{"formula": "RbGaSbH", "sg": "#156", "xc": "r²SCAN+rVV10", "minimum Ga–H interatomic distance [Å]": 1.62, "minimum Ga–Sb interatomic distance [Å]": 2.68, "minimum Rb–H interatomic distance [Å]": 2.70}